Simulation summary

Formula & Space group & Method & Remark & Magnetic moment per atom [μB/atom] \\
\hline
CaSn4Te5 & R-3m & r2SCAN+rVV10 & - & 0.0 \\
Pb5Zr2Ti3O15 & Pmm2 & HSE06 hybrid DFT & - & 0.0 \\
orthorhombic In$_{4}$La$_{3}$Mg$_{7}$ & No. 71 & r2SCAN meta-GGA & - & 0.0 \\
monoclinic C$_{5}$Hf$_{5}$Zr & No. 8 & r2SCAN meta-GGA & - & 0.0 \\
orthorhombic Al$_{2}$O$_{5}$Ti & No. 36 & r2SCAN+U & - & 0.0 \\
monoclinic GeN$_{3}$NaSi & No. 8 & HSE06+D3 & - & 0.0 \\
rhombohedral PrTh & No. 166 & r2SCAN meta-GGA & 4f moments left out & 0.0 \\
orthorhombic Mg$_{2}$S$_{2}$SeZn & No. 36 & r2SCAN meta-GGA & - & 0.0 \\